First-principles data

NaNi₂In₉ [P6/mmm, hexagonal] was studied in r2SCAN+rVV10, where its density equals 7.06 g/cc, its energy above the lowest-energy combination of other phases equals 26 meV atom⁻¹, its energy of cohesion equals 3.04 eV atom⁻¹ and its total DOS at the Fermi energy equals 0.31 per eV per atom. holmium scandium oxide (HoScO₃) [Pnma, orthorhombic] was studied in r2SCAN+rVV10, where its density equals 7.14 g/cc and its energy above the lowest-energy combination of other phases equals 7 meV atom⁻¹. Within DFT-r2SCAN, Mg₆PdIn₃ [P2₁/m, monoclinic] is found to have a density of 4.72 g/cc, an energy above the lowest-energy combination of other phases of 35 meV atom⁻¹, an energy of cohesion of 2.39 eV atom⁻¹ and a total DOS at the Fermi energy of 0.35 per eV per atom. YAu₂Si₂ [I4/mmm, tetragonal] was studied in DFT-r2SCAN, where its density equals 9.75 g/cc, its energy above the lowest-energy combination of other phases equals 7 meV atom⁻¹, its energy of cohesion equals 4.64 eV atom⁻¹ and its total DOS at the Fermi energy equals 0.23 per eV per atom.